Relaxed structures from a DFT study of the reaction O-H* + SnEt4 → O-SnEt3* + C2H6 (first ligand exchange) on hydroxylated rutile SnO2(110), with 4.7 terminal OH and 4.7 bridging OH per nm²

They can include metastable forms and reference structures, such as a clean host or a free molecule. Learned potentials proposed many of the starting structures, and made any amorphous part.

A slab (H24O108Sn48), relaxed in r2SCAN+rVV10 with the first 90 atoms held:
180
Lattice="11.7086 0 0 4.0184 10.9974 0 0 0 35" pbc="T T F"
H 0.828 0.143 6.003
H 3.453 1.976 6.006
H 6.062 3.806 6
H 8.692 5.643 6.003
H 11.317 7.475 6.007
H 13.927 9.304 6.001
O 2.922 1.295 6.444
O 5.537 3.125 6.444
O 8.164 4.962 6.444
O 10.786 6.794 6.445
O 13.402 8.622 6.445
O 4.319 10.459 6.444
H 6.565 1.755 6.693
H 9.187 3.588 6.692
H 11.807 5.422 6.694
H 2.718 7.256 6.695
H 5.341 9.089 6.694
H 7.963 10.921 6.693
O 7.095 1.01 7.107
O 9.716 2.843 7.107
O 12.337 4.676 7.109
O 3.249 6.51 7.108
O 5.871 8.343 7.108
O 8.492 10.176 7.108
O 9.669 0.12 8.24
O 12.29 1.953 8.241
O 3.202 3.786 8.242
O 5.824 5.618 8.24
O 8.445 7.452 8.241
O 11.066 9.284 8.242
Sn 2.659 1.777 8.392
Sn 5.279 3.61 8.392
Sn 7.901 5.443 8.391
Sn 10.522 7.275 8.392
Sn 13.143 9.109 8.392
Sn 4.056 10.942 8.392
Sn 8.5 1.793 8.464
Sn 11.122 3.626 8.466
Sn 2.034 5.459 8.466
Sn 4.655 7.292 8.465
Sn 7.277 9.125 8.466
Sn 9.898 10.958 8.466
O 4.719 1.633 8.638
O 7.339 3.466 8.635
O 9.961 5.299 8.638
O 12.582 7.132 8.638
O 3.494 8.965 8.635
O 6.116 10.798 8.637
O 7.262 0.776 9.745
O 9.883 2.609 9.745
O 12.504 4.442 9.746
O 3.417 6.274 9.746
O 6.038 8.107 9.745
O 8.659 9.94 9.746
O 11.658 0.071 10.449
O 2.571 1.904 10.45
O 5.192 3.738 10.449
O 7.813 5.57 10.449
O 10.434 7.403 10.45
O 13.056 9.236 10.45
Sn 1.314 0.911 11.747
O 5.114 1.058 11.712
Sn 3.936 2.744 11.747
O 7.735 2.891 11.712
Sn 6.556 4.577 11.747
O 10.356 4.724 11.713
Sn 9.178 6.41 11.747
O 12.977 6.557 11.713
Sn 11.799 8.243 11.747
O 3.89 8.39 11.713
Sn 14.42 10.076 11.748
O 6.511 10.223 11.714
Sn 7.173 0.904 11.802
Sn 9.794 2.737 11.802
Sn 12.415 4.57 11.802
Sn 3.328 6.403 11.802
Sn 5.949 8.236 11.802
Sn 8.57 10.069 11.802
O 9.226 0.759 11.857
O 11.847 2.592 11.857
O 2.76 4.425 11.858
O 5.381 6.258 11.858
O 8.002 8.091 11.858
O 10.623 9.924 11.857
O 2.657 1.782 13.054
O 5.278 3.615 13.054
O 7.899 5.448 13.054
O 10.52 7.28 13.054
O 13.141 9.114 13.054
O 4.054 10.947 13.054
O 7.135 0.979 13.845
O 9.74 2.812 13.849
O 12.363 4.647 13.848
O 3.273 6.479 13.849
O 5.893 8.298 13.843
O 8.523 10.137 13.838
O 12.26 1.999 15.033
O 3.177 3.836 15.031
O 8.416 7.496 15.041
O 11.042 9.33 15.038
Sn 5.853 0.016 15.129
Sn 11.7 0.023 15.11
O 9.645 0.166 15.057
Sn 2.607 1.855 15.099
Sn 5.223 3.68 15.115
Sn 7.847 5.517 15.101
O 5.792 5.657 15.056
Sn 10.471 7.351 15.1
Sn 7.237 9.174 15.132
Sn 13.094 9.184 15.102
O 4.671 1.693 15.177
Sn 8.469 1.848 15.162
O 7.284 3.53 15.201
Sn 11.088 3.68 15.153
O 9.907 5.366 15.196
Sn 13.708 5.511 15.159
O 12.53 7.199 15.194
Sn 4.617 7.34 15.154
O 3.445 9.032 15.202
O 6.067 10.858 15.172
O 5.993 8.174 16.442
O 8.619 10.01 16.416
O 7.204 0.841 16.454
O 9.83 2.689 16.452
O 12.451 4.519 16.452
O 3.363 6.358 16.459
O 2.53 1.978 17.13
O 11.638 0.152 17.171
O 5.118 3.777 17.183
O 7.752 5.651 17.158
O 10.376 7.494 17.159
O 13 9.316 17.162
O 6.473 10.268 18.231
O 5.075 1.091 18.323
O 7.678 2.949 18.258
O 10.305 4.793 18.262
O 12.922 6.624 18.263
O 3.854 8.458 18.297
Sn 6.51 4.616 18.43
Sn 9.146 6.455 18.436
Sn 11.767 8.29 18.445
Sn 8.518 10.133 18.436
Sn 14.399 10.135 18.429
Sn 1.316 0.988 18.474
Sn 7.132 0.972 18.511
Sn 3.863 2.765 18.503
Sn 9.742 2.816 18.509
Sn 12.368 4.641 18.512
Sn 3.275 6.478 18.52
Sn 5.906 8.303 18.492
O 9.204 0.802 18.645
O 11.805 2.646 18.656
O 2.73 4.484 18.666
O 5.357 6.306 18.673
O 7.994 8.145 18.669
O 10.572 9.957 18.718
O 2.71 1.683 19.766
O 5.31 3.584 19.815
O 7.921 5.409 19.788
O 10.549 7.237 19.799
O 13.175 9.085 19.792
O 4.075 10.919 19.803
H 5.836 2.857 20.247
H 8.454 4.662 20.199
H 11.081 6.485 20.207
H 13.705 8.337 20.206
H 4.597 10.193 20.233
H 3.482 0.454 20.349
O 6.953 1.475 20.469
O 9.459 3.293 20.455
O 12.1 5.138 20.459
O 2.997 6.963 20.465
O 5.768 8.839 20.458
O 8.022 10.564 20.501
H 7.336 9.904 20.758
H 8.891 2.621 20.863
H 11.593 4.449 20.912
H 2.45 6.286 20.889
H 6.612 0.751 21.005
H 5.363 8.145 20.994

A slab (C6H38O108Sn49), relaxed in r2SCAN+rVV10 with the first 90 atoms held:
201
Lattice="11.7086 0 0 4.0184 10.9974 0 0 0 35" pbc="T T F"
H 0.828 0.143 6.003
H 3.453 1.976 6.006
H 6.062 3.806 6
H 8.692 5.643 6.003
H 11.317 7.475 6.007
H 13.927 9.304 6.001
O 2.922 1.295 6.444
O 5.537 3.125 6.444
O 8.164 4.962 6.444
O 10.786 6.794 6.445
O 13.402 8.622 6.445
O 4.319 10.459 6.444
H 6.565 1.755 6.693
H 9.187 3.588 6.692
H 11.807 5.422 6.694
H 2.718 7.256 6.695
H 5.341 9.089 6.694
H 7.963 10.921 6.693
O 7.095 1.01 7.107
O 9.716 2.843 7.107
O 12.337 4.676 7.109
O 3.249 6.51 7.108
O 5.871 8.343 7.108
O 8.492 10.176 7.108
O 9.669 0.12 8.24
O 12.29 1.953 8.241
O 3.202 3.786 8.242
O 5.824 5.619 8.24
O 8.445 7.452 8.241
O 11.066 9.284 8.242
Sn 2.659 1.777 8.392
Sn 5.279 3.61 8.392
Sn 7.901 5.443 8.391
Sn 10.522 7.275 8.392
Sn 13.143 9.109 8.392
Sn 4.056 10.942 8.392
Sn 8.5 1.793 8.464
Sn 11.122 3.626 8.466
Sn 2.034 5.459 8.466
Sn 4.655 7.292 8.465
Sn 7.277 9.125 8.466
Sn 9.898 10.958 8.466
O 4.719 1.633 8.638
O 7.339 3.466 8.635
O 9.961 5.299 8.638
O 12.582 7.132 8.639
O 3.494 8.965 8.635
O 6.116 10.798 8.637
O 7.262 0.776 9.745
O 9.883 2.609 9.745
O 12.504 4.442 9.746
O 3.417 6.274 9.745
O 6.038 8.107 9.745
O 8.659 9.94 9.746
O 11.658 0.071 10.449
O 2.571 1.904 10.45
O 5.192 3.738 10.449
O 7.813 5.571 10.449
O 10.434 7.403 10.45
O 13.055 9.236 10.45
Sn 1.314 0.911 11.747
O 5.114 1.058 11.712
Sn 3.936 2.744 11.747
O 7.735 2.891 11.712
Sn 6.556 4.577 11.747
O 10.356 4.724 11.713
Sn 9.178 6.41 11.747
O 12.977 6.557 11.713
Sn 11.799 8.243 11.747
O 3.89 8.39 11.713
Sn 14.42 10.076 11.748
O 6.511 10.223 11.714
Sn 7.173 0.905 11.802
Sn 9.794 2.737 11.802
Sn 12.415 4.57 11.802
Sn 3.328 6.403 11.802
Sn 5.949 8.236 11.802
Sn 8.57 10.069 11.802
O 9.226 0.759 11.857
O 11.847 2.592 11.857
O 2.76 4.425 11.857
O 5.381 6.258 11.858
O 8.002 8.091 11.858
O 10.623 9.924 11.857
O 2.657 1.782 13.054
O 5.278 3.615 13.054
O 7.899 5.448 13.054
O 10.52 7.281 13.055
O 13.141 9.114 13.055
O 4.054 10.947 13.054
O 7.122 0.979 13.846
O 9.742 2.811 13.847
O 12.364 4.644 13.847
O 3.28 6.477 13.849
O 8.516 10.139 13.848
O 5.899 8.308 13.851
O 9.641 0.166 15.04
O 12.261 1.998 15.042
O 3.175 3.832 15.041
O 5.797 5.662 15.044
O 8.417 7.496 15.046
O 11.041 9.33 15.042
Sn 5.844 0.013 15.148
Sn 11.693 0.02 15.102
Sn 2.606 1.853 15.099
Sn 5.227 3.686 15.098
Sn 7.849 5.519 15.099
Sn 10.47 7.353 15.098
Sn 13.093 9.185 15.101
O 4.665 1.699 15.19
Sn 8.466 1.847 15.155
O 7.287 3.532 15.192
Sn 11.086 3.679 15.152
O 9.908 5.365 15.192
Sn 13.709 5.514 15.153
O 12.53 7.198 15.189
Sn 4.624 7.346 15.161
O 3.442 9.031 15.194
Sn 7.237 9.176 15.165
O 6.062 10.864 15.189
O 12.453 4.513 16.449
O 8.617 10.012 16.447
O 7.211 0.849 16.451
O 9.831 2.686 16.454
O 3.365 6.35 16.454
O 5.986 8.174 16.467
O 11.596 0.153 17.158
O 2.512 1.989 17.152
O 5.137 3.816 17.154
O 7.761 5.643 17.156
O 10.382 7.483 17.153
O 13.006 9.317 17.158
O 12.917 6.619 18.245
O 6.462 10.291 18.208
O 5.065 1.125 18.259
O 7.684 2.954 18.267
O 10.305 4.788 18.272
O 3.84 8.451 18.281
Sn 1.282 0.957 18.432
Sn 3.898 2.795 18.431
Sn 6.521 4.627 18.43
Sn 9.145 6.462 18.43
Sn 11.764 8.298 18.432
Sn 14.389 10.126 18.447
Sn 7.122 0.977 18.507
Sn 9.745 2.81 18.512
Sn 12.366 4.642 18.502
Sn 3.271 6.482 18.51
Sn 5.899 8.314 18.542
Sn 8.513 10.147 18.498
O 9.2 0.803 18.672
O 11.82 2.635 18.669
O 2.734 4.471 18.662
O 5.347 6.296 18.683
O 7.984 8.134 18.66
O 10.59 9.97 18.672
O 2.687 1.744 19.789
O 5.313 3.563 19.787
O 7.926 5.415 19.794
O 10.554 7.242 19.79
O 13.165 9.074 19.795
O 4.107 10.885 19.794
H 3.227 0.988 20.186
H 5.844 2.815 20.198
H 8.46 4.664 20.198
H 11.085 6.498 20.203
H 13.69 8.307 20.192
H 4.663 10.125 20.18
O 5.695 8.847 20.449
O 8.2 10.627 20.442
O 6.863 1.463 20.459
O 9.47 3.297 20.461
O 12.123 5.133 20.456
O 2.913 6.943 20.454
H 2.319 6.272 20.825
H 7.56 9.982 20.79
H 6.349 0.777 20.907
H 8.927 2.62 20.891
H 11.61 4.448 20.908
H 5.017 5.527 21.211
H 8.58 8.06 21.447
C 5.178 5.82 22.245
H 14.773 9.174 22.214
H 7.223 5.086 22.315
Sn 5.455 7.961 22.26
H 0.697 0.096 22.511
C 8.566 7.94 22.532
H 8.619 6.87 22.738
H 4.227 5.662 22.76
H 6.028 3.943 22.918
C 6.296 5.004 22.883
H 9.488 8.395 22.907
C 3.823 9.164 23.001
H 7.363 9.664 23.084
C 7.328 8.573 23.167
C 4.263 10.58 23.364
H 11.107 0.195 23.69
H 6.512 5.316 23.908
H 3.376 8.655 23.859
H 7.278 8.35 24.236
H 4.997 10.581 24.172

A slab (C6H38O108Sn49), relaxed in r2SCAN+rVV10 with the first 90 atoms held:
201
Lattice="11.7086 0 0 4.0184 10.9974 0 0 0 35" pbc="T T F"
H 0.828 0.143 6.003
H 3.453 1.976 6.006
H 6.062 3.806 6
H 8.692 5.643 6.003
H 11.317 7.475 6.007
H 13.927 9.304 6.001
O 2.922 1.295 6.444
O 5.537 3.125 6.444
O 8.164 4.962 6.444
O 10.786 6.794 6.445
O 13.402 8.622 6.445
O 4.319 10.459 6.444
H 6.565 1.755 6.693
H 9.187 3.588 6.692
H 11.807 5.422 6.694
H 2.718 7.256 6.695
H 5.341 9.089 6.694
H 7.963 10.921 6.693
O 7.095 1.01 7.107
O 9.716 2.843 7.107
O 12.337 4.676 7.109
O 3.249 6.51 7.108
O 5.871 8.343 7.108
O 8.492 10.176 7.108
O 9.669 0.12 8.24
O 12.29 1.953 8.241
O 3.202 3.786 8.242
O 5.824 5.619 8.24
O 8.445 7.452 8.241
O 11.066 9.284 8.242
Sn 2.659 1.777 8.392
Sn 5.279 3.61 8.392
Sn 7.901 5.443 8.391
Sn 10.522 7.275 8.392
Sn 13.143 9.109 8.392
Sn 4.056 10.942 8.392
Sn 8.5 1.793 8.464
Sn 11.122 3.626 8.466
Sn 2.034 5.459 8.466
Sn 4.655 7.292 8.465
Sn 7.277 9.125 8.466
Sn 9.898 10.958 8.466
O 4.719 1.633 8.638
O 7.339 3.466 8.635
O 9.961 5.299 8.638
O 12.582 7.132 8.639
O 3.494 8.965 8.635
O 6.116 10.798 8.637
O 7.262 0.776 9.745
O 9.883 2.609 9.745
O 12.504 4.442 9.746
O 3.417 6.274 9.745
O 6.038 8.107 9.745
O 8.659 9.94 9.746
O 11.658 0.071 10.449
O 2.571 1.904 10.45
O 5.192 3.738 10.449
O 7.813 5.571 10.449
O 10.434 7.403 10.45
O 13.055 9.236 10.45
Sn 1.314 0.911 11.747
O 5.114 1.058 11.712
Sn 3.936 2.744 11.747
O 7.735 2.891 11.712
Sn 6.556 4.577 11.747
O 10.356 4.724 11.713
Sn 9.178 6.41 11.747
O 12.977 6.557 11.713
Sn 11.799 8.243 11.747
O 3.89 8.39 11.713
Sn 14.42 10.076 11.748
O 6.511 10.223 11.714
Sn 7.173 0.905 11.802
Sn 9.794 2.737 11.802
Sn 12.415 4.57 11.802
Sn 3.328 6.403 11.802
Sn 5.949 8.236 11.802
Sn 8.57 10.069 11.802
O 9.226 0.759 11.857
O 11.847 2.592 11.857
O 2.76 4.425 11.857
O 5.381 6.258 11.858
O 8.002 8.091 11.858
O 10.623 9.924 11.857
O 2.657 1.782 13.054
O 5.278 3.615 13.054
O 7.899 5.448 13.054
O 10.52 7.281 13.055
O 13.141 9.114 13.055
O 4.054 10.947 13.054
O 7.122 0.979 13.847
O 9.742 2.811 13.848
O 12.364 4.644 13.847
O 3.28 6.477 13.849
O 8.516 10.138 13.848
O 5.899 8.308 13.851
O 9.64 0.166 15.041
O 12.261 1.998 15.041
O 3.175 3.832 15.041
O 5.797 5.663 15.044
O 8.417 7.496 15.046
O 11.041 9.33 15.043
Sn 5.844 0.013 15.149
Sn 11.693 0.02 15.101
Sn 2.606 1.853 15.097
Sn 5.228 3.686 15.098
Sn 7.849 5.519 15.1
Sn 10.47 7.353 15.1
Sn 13.093 9.185 15.102
O 4.665 1.699 15.19
Sn 8.466 1.847 15.155
O 7.287 3.532 15.191
Sn 11.086 3.679 15.153
O 9.908 5.366 15.192
Sn 13.709 5.514 15.152
O 12.529 7.199 15.191
Sn 4.624 7.346 15.161
O 3.442 9.031 15.193
Sn 7.237 9.176 15.165
O 6.062 10.864 15.187
O 12.452 4.516 16.449
O 8.618 10.01 16.447
O 7.212 0.849 16.451
O 9.831 2.687 16.455
O 3.365 6.35 16.452
O 5.985 8.176 16.467
O 2.512 1.988 17.15
O 11.597 0.153 17.155
O 5.139 3.816 17.153
O 7.763 5.643 17.157
O 10.381 7.482 17.156
O 13.005 9.317 17.16
O 12.918 6.621 18.249
O 6.463 10.292 18.208
O 5.065 1.124 18.256
O 7.684 2.954 18.267
O 10.307 4.79 18.278
O 3.836 8.451 18.279
Sn 1.281 0.958 18.431
Sn 3.898 2.793 18.427
Sn 6.522 4.627 18.431
Sn 9.144 6.463 18.435
Sn 11.764 8.298 18.434
Sn 14.39 10.127 18.445
Sn 7.122 0.976 18.506
Sn 9.745 2.811 18.513
Sn 12.367 4.643 18.503
Sn 3.273 6.48 18.506
Sn 5.896 8.317 18.543
Sn 8.513 10.146 18.498
O 9.199 0.802 18.671
O 11.821 2.637 18.667
O 2.734 4.469 18.655
O 5.349 6.298 18.677
O 7.98 8.134 18.666
O 10.591 9.969 18.671
O 2.687 1.745 19.787
O 5.308 3.561 19.784
O 7.926 5.413 19.797
O 10.551 7.246 19.796
O 13.167 9.075 19.8
O 4.106 10.89 19.791
H 3.226 0.991 20.186
H 5.839 2.814 20.197
H 8.457 4.665 20.206
H 11.082 6.503 20.209
H 13.691 8.315 20.201
H 4.668 10.127 20.172
O 5.67 8.863 20.447
O 8.207 10.627 20.442
O 6.859 1.458 20.459
O 9.473 3.29 20.463
O 12.136 5.137 20.459
O 2.926 6.915 20.457
H 2.311 6.247 20.802
H 7.575 9.982 20.799
H 6.34 0.772 20.902
H 8.932 2.609 20.889
H 11.632 4.45 20.919
H 5.214 5.59 21.133
H 8.522 8.075 21.596
H 14.943 9.598 22.076
C 5.41 5.847 22.171
Sn 5.371 7.999 22.259
H 6.437 5.547 22.391
C 8.432 7.994 22.682
H 3.388 5.408 22.85
H 8.415 6.928 22.921
H 13.809 7.511 22.906
H 4.505 4.056 22.988
C 3.62 9.067 22.95
C 4.419 5.142 23.09
H 9.35 8.41 23.105
H 7.249 9.786 23.05
C 7.187 8.705 23.212
C 14.228 8.238 23.604
H 3.99 9.833 23.638
H 13.406 8.875 23.943
H 4.582 5.383 24.143
H 7.087 8.564 24.293
H 2.881 7.684 24.473

A slab (C6H38O108Sn49), relaxed in r2SCAN+rVV10 with the first 90 atoms held:
201
Lattice="11.7086 0 0 4.0184 10.9974 0 0 0 35" pbc="T T F"
H 0.828 0.143 6.003
H 3.453 1.976 6.006
H 6.062 3.806 6
H 8.692 5.643 6.003
H 11.317 7.475 6.007
H 13.927 9.304 6.001
O 2.922 1.295 6.444
O 5.537 3.125 6.444
O 8.164 4.962 6.444
O 10.786 6.794 6.445
O 13.402 8.622 6.445
O 4.319 10.459 6.444
H 6.565 1.755 6.693
H 9.187 3.588 6.692
H 11.807 5.422 6.694
H 2.718 7.256 6.695
H 5.341 9.089 6.694
H 7.963 10.921 6.693
O 7.095 1.01 7.107
O 9.716 2.843 7.107
O 12.337 4.676 7.109
O 3.249 6.51 7.108
O 5.871 8.343 7.108
O 8.492 10.176 7.108
O 9.669 0.12 8.24
O 12.29 1.953 8.241
O 3.202 3.786 8.242
O 5.824 5.619 8.24
O 8.445 7.452 8.241
O 11.066 9.284 8.242
Sn 2.659 1.777 8.392
Sn 5.279 3.61 8.392
Sn 7.901 5.443 8.391
Sn 10.522 7.275 8.392
Sn 13.143 9.109 8.392
Sn 4.056 10.942 8.392
Sn 8.5 1.793 8.464
Sn 11.122 3.626 8.466
Sn 2.034 5.459 8.466
Sn 4.655 7.292 8.465
Sn 7.277 9.125 8.466
Sn 9.898 10.958 8.466
O 4.719 1.633 8.638
O 7.339 3.466 8.635
O 9.961 5.299 8.638
O 12.582 7.132 8.639
O 3.494 8.965 8.635
O 6.116 10.798 8.637
O 7.262 0.776 9.745
O 9.883 2.609 9.745
O 12.504 4.442 9.746
O 3.417 6.274 9.745
O 6.038 8.107 9.745
O 8.659 9.94 9.746
O 11.658 0.071 10.449
O 2.571 1.904 10.45
O 5.192 3.738 10.449
O 7.813 5.571 10.449
O 10.434 7.403 10.45
O 13.055 9.236 10.45
Sn 1.314 0.911 11.747
O 5.114 1.058 11.712
Sn 3.936 2.744 11.747
O 7.735 2.891 11.712
Sn 6.556 4.577 11.747
O 10.356 4.724 11.713
Sn 9.178 6.41 11.747
O 12.977 6.557 11.713
Sn 11.799 8.243 11.747
O 3.89 8.39 11.713
Sn 14.42 10.076 11.748
O 6.511 10.223 11.714
Sn 7.173 0.905 11.802
Sn 9.794 2.737 11.802
Sn 12.415 4.57 11.802
Sn 3.328 6.403 11.802
Sn 5.949 8.236 11.802
Sn 8.57 10.069 11.802
O 9.226 0.759 11.857
O 11.847 2.592 11.857
O 2.76 4.425 11.857
O 5.381 6.258 11.858
O 8.002 8.091 11.858
O 10.623 9.924 11.857
O 2.657 1.782 13.054
O 5.278 3.615 13.054
O 7.899 5.448 13.054
O 10.52 7.281 13.055
O 13.141 9.114 13.055
O 4.054 10.947 13.054
O 7.121 0.979 13.846
O 9.741 2.811 13.847
O 12.365 4.645 13.846
O 8.514 10.138 13.85
O 3.281 6.478 13.851
O 5.898 8.308 13.853
O 9.641 0.167 15.038
O 12.261 1.998 15.04
O 3.175 3.833 15.041
O 5.797 5.663 15.045
O 8.415 7.496 15.044
O 11.04 9.331 15.041
Sn 5.843 0.013 15.148
Sn 11.693 0.02 15.101
Sn 2.606 1.854 15.098
Sn 5.227 3.687 15.098
Sn 7.849 5.519 15.099
Sn 10.469 7.354 15.097
Sn 13.093 9.186 15.099
O 4.665 1.7 15.191
Sn 8.465 1.847 15.154
O 7.287 3.532 15.192
Sn 11.087 3.68 15.151
O 9.908 5.365 15.191
Sn 13.71 5.516 15.154
O 12.529 7.199 15.19
Sn 4.625 7.347 15.167
O 3.442 9.032 15.194
Sn 7.235 9.175 15.169
O 6.062 10.865 15.191
O 7.211 0.848 16.45
O 12.454 4.513 16.447
O 8.615 10.012 16.45
O 9.831 2.685 16.452
O 3.366 6.351 16.458
O 5.985 8.177 16.477
O 11.597 0.153 17.156
O 2.514 1.987 17.151
O 5.137 3.818 17.153
O 7.761 5.645 17.156
O 10.376 7.485 17.15
O 13.007 9.319 17.153
O 12.919 6.618 18.24
O 6.461 10.289 18.225
O 5.065 1.125 18.259
O 7.684 2.954 18.264
O 10.305 4.787 18.27
O 3.84 8.453 18.287
Sn 1.282 0.959 18.43
Sn 3.899 2.795 18.43
Sn 6.521 4.627 18.429
Sn 9.145 6.462 18.431
Sn 11.764 8.297 18.422
Sn 14.388 10.127 18.445
Sn 7.122 0.976 18.505
Sn 9.744 2.81 18.509
Sn 12.367 4.643 18.5
Sn 3.271 6.482 18.515
Sn 8.514 10.147 18.501
Sn 5.894 8.317 18.563
O 9.199 0.804 18.671
O 11.82 2.636 18.667
O 2.734 4.471 18.663
O 5.348 6.298 18.688
O 7.981 8.134 18.675
O 10.59 9.968 18.669
O 2.687 1.747 19.787
O 5.315 3.559 19.783
O 7.927 5.411 19.793
O 10.564 7.236 19.779
O 13.161 9.071 19.784
O 4.105 10.895 19.787
H 3.226 0.993 20.187
H 5.847 2.811 20.195
H 8.462 4.658 20.195
H 11.094 6.492 20.194
H 13.688 8.306 20.183
H 4.648 10.139 20.194
O 8.209 10.632 20.446
O 6.865 1.462 20.458
O 9.469 3.298 20.459
O 12.122 5.135 20.454
O 2.91 6.945 20.458
O 5.667 8.847 20.482
H 2.315 6.273 20.828
H 7.575 9.99 20.806
H 6.352 0.776 20.907
H 8.925 2.621 20.889
H 11.607 4.452 20.907
H 5.082 5.511 21.164
H 8.803 8.135 21.353
C 5.239 5.783 22.204
H 14.156 9.144 22.169
H 15.179 10.574 22.201
H 7.26 4.987 22.309
Sn 5.605 7.908 22.283
H 8.749 6.728 22.398
C 8.76 7.82 22.395
H 4.275 5.653 22.704
H 6.017 3.864 22.848
C 6.315 4.917 22.848
C 14.771 9.77 22.815
H 9.698 8.14 22.859
C 7.548 8.401 23.112
H 7.601 9.494 23.145
C 4.157 8.964 23.504
H 14.103 10.232 23.549
H 6.512 5.197 23.887
H 3.718 8.19 24.14
H 7.511 8.072 24.156
H 4.753 9.604 24.161

A slab (C6H38O108Sn49), relaxed in r2SCAN+rVV10 with the first 90 atoms held:
201
Lattice="11.7086 0 0 4.0184 10.9974 0 0 0 35" pbc="T T F"
H 0.828 0.143 6.003
H 3.453 1.976 6.006
H 6.062 3.806 6
H 8.692 5.643 6.003
H 11.317 7.475 6.007
H 13.927 9.304 6.001
O 2.922 1.295 6.444
O 5.537 3.125 6.444
O 8.164 4.962 6.444
O 10.786 6.794 6.445
O 13.402 8.622 6.445
O 4.319 10.459 6.444
H 6.565 1.755 6.693
H 9.187 3.588 6.692
H 11.807 5.422 6.694
H 2.718 7.256 6.695
H 5.341 9.089 6.694
H 7.963 10.921 6.693
O 7.095 1.01 7.107
O 9.716 2.843 7.107
O 12.337 4.676 7.109
O 3.249 6.51 7.108
O 5.871 8.343 7.108
O 8.492 10.176 7.108
O 9.669 0.12 8.24
O 12.29 1.953 8.241
O 3.202 3.786 8.242
O 5.824 5.618 8.24
O 8.445 7.452 8.241
O 11.066 9.284 8.242
Sn 2.659 1.777 8.392
Sn 5.279 3.61 8.392
Sn 7.901 5.443 8.391
Sn 10.522 7.275 8.392
Sn 13.143 9.109 8.392
Sn 4.056 10.942 8.392
Sn 8.5 1.793 8.464
Sn 11.122 3.626 8.466
Sn 2.034 5.459 8.466
Sn 4.655 7.292 8.465
Sn 7.277 9.125 8.466
Sn 9.898 10.958 8.466
O 4.719 1.633 8.638
O 7.339 3.466 8.635
O 9.961 5.299 8.638
O 12.582 7.132 8.638
O 3.494 8.965 8.635
O 6.116 10.798 8.637
O 7.262 0.776 9.745
O 9.883 2.609 9.745
O 12.504 4.442 9.746
O 3.417 6.274 9.746
O 6.038 8.107 9.745
O 8.659 9.94 9.746
O 11.658 0.071 10.449
O 2.571 1.904 10.45
O 5.192 3.738 10.449
O 7.813 5.57 10.449
O 10.434 7.403 10.45
O 13.056 9.236 10.45
Sn 1.314 0.911 11.747
O 5.114 1.058 11.712
Sn 3.936 2.744 11.747
O 7.735 2.891 11.712
Sn 6.556 4.577 11.747
O 10.356 4.724 11.713
Sn 9.178 6.41 11.747
O 12.977 6.557 11.713
Sn 11.799 8.243 11.747
O 3.89 8.39 11.713
Sn 14.42 10.076 11.748
O 6.511 10.223 11.714
Sn 7.173 0.904 11.802
Sn 9.794 2.737 11.802
Sn 12.415 4.57 11.802
Sn 3.328 6.403 11.802
Sn 5.949 8.236 11.802
Sn 8.57 10.069 11.802
O 9.226 0.759 11.857
O 11.847 2.592 11.857
O 2.76 4.425 11.858
O 5.381 6.258 11.858
O 8.002 8.091 11.858
O 10.623 9.924 11.857
O 2.657 1.782 13.054
O 5.278 3.615 13.054
O 7.899 5.448 13.054
O 10.52 7.28 13.054
O 13.141 9.114 13.054
O 4.054 10.947 13.054
O 7.124 0.975 13.844
O 9.744 2.808 13.847
O 12.368 4.64 13.846
O 3.285 6.471 13.849
O 8.519 10.132 13.846
O 5.903 8.303 13.851
O 9.645 0.166 15.047
O 12.261 1.994 15.049
Sn 5.841 0.012 15.144
Sn 11.698 0.015 15.105
Sn 2.605 1.849 15.105
Sn 5.227 3.682 15.097
Sn 11.088 3.677 15.149
O 3.172 3.829 15.055
Sn 7.851 5.516 15.098
O 5.797 5.66 15.051
Sn 10.475 7.35 15.095
O 8.42 7.494 15.052
Sn 13.096 9.186 15.104
O 11.042 9.331 15.053
O 4.663 1.697 15.185
Sn 8.467 1.845 15.151
O 7.288 3.529 15.185
O 9.91 5.362 15.187
Sn 13.71 5.515 15.152
O 12.534 7.2 15.181
Sn 4.625 7.344 15.159
O 3.445 9.029 15.189
Sn 7.24 9.173 15.164
O 6.064 10.86 15.189
O 7.202 0.856 16.441
O 12.447 4.522 16.445
O 8.602 10.032 16.447
O 9.832 2.685 16.453
O 3.361 6.361 16.455
O 5.977 8.189 16.465
O 10.409 7.461 17.145
O 11.616 0.128 17.166
O 2.508 1.959 17.167
O 5.141 3.791 17.15
O 7.77 5.628 17.152
O 13.032 9.31 17.164
O 12.931 6.623 18.243
O 5.055 1.116 18.271
O 7.683 2.954 18.271
O 10.304 4.781 18.293
O 3.862 8.457 18.345
O 6.453 10.275 18.309
Sn 3.892 2.788 18.429
Sn 6.519 4.62 18.425
Sn 9.153 6.46 18.421
Sn 11.774 8.298 18.423
Sn 1.268 0.943 18.464
Sn 7.112 0.979 18.49
Sn 9.748 2.798 18.508
Sn 12.365 4.655 18.495
Sn 3.281 6.474 18.513
Sn 5.917 8.294 18.539
Sn 8.523 10.134 18.504
Sn 14.404 10.129 18.47
O 5.343 6.274 18.635
O 8.014 8.134 18.571
O 9.175 0.795 18.651
O 11.83 2.656 18.667
O 2.727 4.459 18.656
O 10.604 9.969 18.652
O 11.7 0.014 19.813
O 2.699 1.722 19.81
O 5.298 3.573 19.789
O 7.925 5.417 19.788
O 10.552 7.257 19.783
O 13.179 9.051 19.804
H 3.236 0.966 20.197
H 5.826 2.824 20.196
H 8.449 4.681 20.206
H 11.091 6.517 20.195
H 13.706 8.286 20.194
O 12.138 5.194 20.447
O 6.84 1.456 20.45
O 9.46 3.204 20.474
O 2.957 6.895 20.466
O 5.972 8.495 20.512
O 8.268 10.583 20.466
H 8.8 2.581 20.816
H 2.347 6.231 20.823
H 6.293 0.778 20.873
H 11.664 4.515 20.944
H 5.506 7.764 20.934
H 7.729 9.878 20.859
H 12.501 2.7 21.151
H 8.822 0.315 21.273
Sn 11.463 0.354 21.862
C 12.242 2.343 22.146
C 9.351 0.106 22.201
H 3.857 8.13 22.418
H 13.2 10.05 22.43
H 11.415 2.953 22.517
H 5.849 9.742 22.469
H 2.558 1.765 22.704
C 4.927 9.941 23.012
H 9.019 2.067 23.103
C 1.746 2.399 23.069
H 2.137 3.418 23.137
C 8.859 1.01 23.329
C 4.174 8.651 23.325
H 7.787 0.874 23.494
H 4.798 7.962 23.901
H 3.275 8.842 23.916
H 5.19 10.478 23.929
H 1.506 2.072 24.083
H 9.361 0.801 24.277
